Simulation summary

RhSnSb (P2₁/c, No. 14) | r2SCAN | electrons per atom (filled shells, Sb 5s) 1.6 | band centre from the Fermi level (filled shells, Sb 5s) -9.39 eV | electrons per atom (filled shells, Sb 5p) 3.2 | band centre from the Fermi level (filled shells, Sb 5p) -3.16 eV
Ba₂Mg₃In₄Al (P4̄m2, No. 115) | r2SCAN | electrons per atom (filled shells, Al 3p) 2.4 | band centre from the Fermi level (filled shells, Al 3p) -2.67 eV
Dy6NiCl10 (P-1) | r²SCAN+rVV10 | electrons per atom (filled shells, Dy 5d) 1.8 | band centre from the valence band top (filled shells, Dy 5d) -3.15 eV | electrons per atom (filled shells, Ni 3d) 8.6 | band centre from the valence band top (filled shells, Ni 3d) -2.62 eV | electrons per atom (filled shells, Cl 3p) 5.4 | band centre from the valence band top (filled shells, Cl 3p) -5.84 eV
Y₂NiPt₃Al₂ (P3m1, No. 156) | r2SCAN | electrons per atom (filled shells, Y 4d) 2.0 | band centre from the Fermi level (filled shells, Y 4d) -2.77 eV | electrons per atom (filled shells, Ni 3d) 8.9 | band centre from the Fermi level (filled shells, Ni 3d) -1.49 eV | electrons per atom (filled shells, Pt 5d) 9.0 | band centre from the Fermi level (filled shells, Pt 5d) -3.68 eV
Ag2Pd3Te8 (C2/m) | r²SCAN+rVV10 | electrons per atom (filled shells, Ag 4d) 9.8 | band centre from the Fermi level (filled shells, Ag 4d) -4.82 eV | electrons per atom (filled shells, Pd 4d) 9.1 | band centre from the Fermi level (filled shells, Pd 4d) -3.75 eV | electrons per atom (filled shells, Te 5s) 1.9 | band centre from the Fermi level (filled shells, Te 5s) -11.70 eV
TiV₄Ir₅ (Pmma, No. 51) | r2SCAN | electrons per atom (filled shells, Ti 3d) 2.9 | band centre from the Fermi level (filled shells, Ti 3d) -2.56 eV | electrons per atom (filled shells, V 3d) 3.9 | band centre from the Fermi level (filled shells, V 3d) -2.35 eV | electrons per atom (filled shells, Ir 5d) 7.9 | band centre from the Fermi level (filled shells, Ir 5d) -3.66 eV
Sr₂BiIrO₆ (R3̄, No. 148) | r2SCAN | electrons per atom (filled shells, Bi 6s) 1.7 | band centre from the valence band top (filled shells, Bi 6s) -8.99 eV | electrons per atom (filled shells, Bi 6p) 1.3 | band centre from the valence band top (filled shells, Bi 6p) -5.28 eV | electrons per atom (filled shells, Ir 5d) 6.4 | band centre from the valence band top (filled shells, Ir 5d) -4.42 eV
Ba₂AuIn (P4/mmm, No. 123) | r2SCAN | electrons per atom (filled shells, In 5p) 2.9 | band centre from the Fermi level (filled shells, In 5p) -0.96 eV
ScRh₃Sb₂ (C2/m, No. 12) | r2SCAN | electrons per atom (filled shells, Sb 5p) 3.4 | band centre from the Fermi level (filled shells, Sb 5p) -4.41 eV
Sc4CPSe2 (P2/m) | r2SCAN | electrons per atom (filled shells, Se 4p) 4.8 | band centre from the Fermi level (filled shells, Se 4p) -4.27 eV
Nb₅Al₂C₃ (R3̄m, No. 166) | r2SCAN | electrons per atom (filled shells, Nb 4d) 4.1 | band centre from the Fermi level (filled shells, Nb 4d) -3.39 eV | electrons per atom (filled shells, Al 3p) 2.1 | band centre from the Fermi level (filled shells, Al 3p) -3.01 eV | electrons per atom (filled shells, C 2p) 3.2 | band centre from the Fermi level (filled shells, C 2p) -4.63 eV
Ag3Sc(PO4)2 (C2/m) | r2SCAN | electrons per atom (filled shells, O 2p) 5.0 | band centre from the valence band top (filled shells, O 2p) -3.70 eV